Calculated properties

[PBEsol] orthorhombic Ag₃SbTe₄ (space group Pmn2₁), Hf_Sb center, 1 out of 4: substitutional energy = -1.51 eV